First-principles data

At the one-shot HSE06 on r2SCAN+rVV10 orbitals and geometries level, a vacuum-separated HfO2 (111) slab containing 4 cation planes and constructed from the non-centrosymmetric orthorhombic structure (space group Pca2_1) (polarization along c, 1 OH⁻ adsorbed on the positive surface and 1 H⁺ on the negative surface per 45 Å² cell) (remark: not checked against measurements) shows a surface energy (mean of both faces, relative to the crystal and free H2O at 0 K) of 0.97 J/m², an energy relative to the bulk monoclinic (P21/c) phase and free H2O at 0 K of 413.0 meV per cation, an energy of the crystal that it was cut from relative to the bulk monoclinic (P21/c) phase of 71.9 meV per cation and an energy change from the bare film (per pair of charges put on the faces, taking up H2O, negative if favorable) of -1.970 eV.
At the r2SCAN on r2SCAN+rVV10 geometries level, reacted MoOCl4 (split into ClMoO (on Mo) and 3 × Cl (on Mo)) on bare Mo(110) (coverage 0.89 per nm²) (remark: other products may be lower) shows a work function with the adsorbate of 4.31 eV.